First-principles data

Gd7YGa8O24 [Cm] by HSE06 hybrid DFT → calculated VBM–CBM gap 5.72 eV
monoclinic IrNiCl$_{6}$ [C2, No. 5] by HSE06 hybrid DFT → calculated VBM–CBM gap 0.37 eV
tetragonal K$_{2}$GeTe$_{5}$ [I4/mcm, No. 140] by HSE06 hybrid DFT → calculated VBM–CBM gap 0.63 eV
triclinic TaZnO$_{3}$ [P$\bar{1}$, No. 2] by HSE06 hybrid DFT → calculated VBM–CBM gap 2.68 eV
orthorhombic Nd$_{2}$BaS$_{4}$ [Pnma, No. 62] by HSE06 hybrid DFT (remark: 4f levels left out) → calculated VBM–CBM gap 2.47 eV
tetragonal Ga$_{2}$InAg$_{3}$S$_{6}$ [I$\bar{4}$, No. 82] by HSE06+D3 → calculated VBM–CBM gap 2.05 eV
orthorhombic GaAsO$_{4}$ (gallium(III) arsenate) [C222$_{1}$, No. 20] by HSE06 hybrid DFT → calculated VBM–CBM gap 5.50 eV
tetragonal PbMoTi$_{2}$ [P4/mmm, No. 123] by DFT-LDA → calculated VBM–CBM gap 0.00 eV